Compound  Space group  Case  Method  Remark  Result
SiH₃N(CH₃)₂(ads) → SiH₂N(CH₃)₂(ads) + H(ads) on TaSi₂(101̄2) (Si termination, F precoverage 15.7 nm⁻²)  -  surface cell area 1.53 nm²  harmonic transition-state theory on RPBE//rev-vdW-DF2  the layer has a lower arrangement that the search missed; the barrier may be too high, as the path starts above the reactants' lowest state; the surface itself rearranges; counts from the reactant's rearranged layer; the top may be too high, as its layer is in a higher form than the reactant's; the search may have missed a lower arrangement of the layer; may include a further rebuilding of the surface; any barrier to entering the layer is left out; may be too fast, as any rise to the separated fragments isn't counted  log10 of the reactive sticking coefficient at 300 °C, neglecting site blocking by the layer -17.7
α-aluminum(III) oxide  R3̄c  Si–Hf complex (Si_{Al}–Hf_{Al}), charge +1, spin 1/2, about C3 symmetry, nucleus: O with 4 Al at 1.86 to 1.98 Å, 4.95 Å from the atom with the most spin, mean of 3 alike  HSE06  this charge is never the stable one  isotropic part of the ¹⁷O hyperfine tensor -3.07 MHz; ¹⁷O anisotropic hfi parameter (A∥ − a)/2 -0.73 MHz; electric quadrupole interaction constant eQV_zz/h of O-17 2.94 MHz; η 0.43; site spin magnetisation (Voronoi-cell integration) 0.004 electrons; p contribution to the site's PAW-sphere spin magnetisation 0.003 electrons
tetragonal P42/nmc ZrO₂ with Y and W substituting 6.25% and 3.12% of the cations, respectively  -  no applied stress, one SQS realization with cell contents Zr₂₉Y₂WO₆₄  HSE06 on r²SCAN+rVV10 geometries  the same calculation in r2SCAN+rVV10 missed its lab check  ΔE relative to the polar Pca2_1 phase 11.9 meV per formula unit
Mo3Si  Pm-3n  Pt on Si's site  RPBE on r²SCAN geometries  not checked against measurements  heat of solution of platinum (references: bulk Pt and bulk Si) 0.78 eV
ordered Hf₀.₅Zr₀.₅O₂  Pc  W–N complex (W_{Hf}–N_{O}), +3 charge state, polar o-phase, Hf and Zr ordered on alternate (001) planes, O site with O–Hf = 2.04–2.13 Å (×2) and O–Zr = 2.17 Å (×1)  r²SCAN  such values missed their lab check  initial-state O 1s BE shift vs. pristine bulk (one atom at 3.1 Å from the defect center, lower-valued of 2 distinct environments there) 0.31 eV; initial-state chemical shift of the oxygen 1s binding energy, referenced to the perfect lattice, for the atom with the higher value of 2 distinct kinds lying 3.1 Å from the centre of the defect 0.55 eV; O 1s binding energy shift relative to defect-free bulk in the initial-state approximation (single atom 3.5 Å from the defect centre) 0.47 eV; O 1s binding energy shift relative to defect-free bulk in the initial-state approximation (single atom 3.7 Å from the defect centre) 0.44 eV; O 1s binding energy shift relative to defect-free bulk in the initial-state approximation (single atom 3.8 Å from the defect centre) 0.59 eV
Mn substituting for Si at the (111) twin boundary in MnP-type NiSi  -  0.88 solute atoms per nm²  LDA  the solute's site lies off the boundary plane  μ(Mn solute) 3.40 μB
sublimation reaction 2 CdBr₂(s) → Cd₂Br₄(g)  -  layered structure, space group R-3m, 1 formula unit per primitive cell  rev-vdW-DF2  this method missed its lab check on differences between like compounds; the volume may be wrong, to judge by measurements  change in zero-point vibrational energy (ZPVE) upon sublimation -2.2 kJ mol⁻¹
initially bare Si(111), with adatoms and rest atoms (2×2), after adsorbing 3.9 I per nm²  -  1.53 nm² cell  r²SCAN+rVV10  a rebuilt layer, which a real surface needn't reach  number of broken back bonds per cell 6
adsorbed Mo(CO)₆ on a bare monoclinic HfO₂ (001) surface  -  coverage 0.95 × 10¹⁴ cm⁻², molecular state  HSE06-D3//r²SCAN+rVV10  not checked against measurements; the surface is metastable, as it has a lower form; a bond of the surface opens  adsorbate binding energy Eb (more negative = stronger binding) -2.53 eV
bare cubic TaN(100), distorted  -  etch step *NH2 + *NH → *N + NH3(g) (NH3 forming from NH2 and a neighbouring NH; once the site has reacted with 3 HCl), 1.54 nm² surface cell  RPBE//r²SCAN+rVV10  not checked against measurements; a better way to the gas may need less; a higher saddle may lie on the way; its electronic state is in doubt; other bonds change too; the ideal slab's distortion is peculiar to this cell; the initial surface may have a lower form; the reference surface relaxed to a lower form; the saddle covers only a later part of the step  overall energy barrier, desorption included (largest energy rise from any state to any later state) 1.23 eV
amorphous InGaZnO₄ generated with a cooling rate of 3 K/ps  -  Ga atom (bonded to 4 O; 2.72 Å from the defect) at an O vacancy (charge +2; the missing O was bonded to 3 Ga; nearest metals Ga at 1.6 Å, Ga at 2.1 Å, Ga at 2.7 Å, Ga at 2.7 Å and In at 3.2 Å)  LAK on r²SCAN geometries  such values missed their lab check; a learned potential made the glass; includes a lasting rearrangement of the glass  C_Q(⁷¹Ga) -10.3 MHz
BCl3 adsorbed on diamond(111), with one H on each top C atom  -  coverage 1.14 per nm², intact  r²SCAN+rVV10  not checked against measurements  adsorbate binding energy Eb (more negative = stronger binding) -0.33 eV